MnAu3Ga in Cmcm by r²SCAN+SOC -> magnetic anisotropy constant 0.12 MJ/m³, magnetic anisotropy energy 0.064 meV per magnetic atom
CrSeS in P-6m2 by r²SCAN+SOC -> magnetic anisotropy constant -1.08 MJ/m³, magnetic anisotropy energy -0.38 meV per magnetic atom